DFT results

SevenNet-l3i5 (machine-learned potential) predicts that orthorhombic MnFePtNi (space group Pmmm, #47) has a bulk modulus of 157 GPa.
SevenNet-0 (machine-learned potential) gives rhombohedral MnZrO3 (space group R3c, #161) a bulk modulus of 142 GPa.
EAM (force field) predicts that TiNi2Ag (space group Fm-3m) (remark: doubtful: the cell is unstable against strain in DFT) has a bulk modulus of 123 GPa.
EAM (force field) predicts that hexagonal NiAg9 (space group P-6m2, #187) has a bulk modulus of 108 GPa.
Stillinger-Weber (force field) predicts that HgCd4S5 (space group R3m) has a bulk modulus of 62 GPa.
PBE gives cubic Mg (space group Fm-3m, #225) a bulk modulus of 36 GPa. Experiment gives Mg (P63/mmc) a bulk modulus of 35.6 GPa (isothermal).
PBEsol predicts that rhombohedral ordered InGa0.5Al0.5O3 (space group R3, #146) has a bulk modulus of 195 GPa.
LDA predicts that cubic PbNbO3 (space group Pm-3m, #221) (same cell size and shape as BaNbO3) has a bulk modulus of 190 GPa.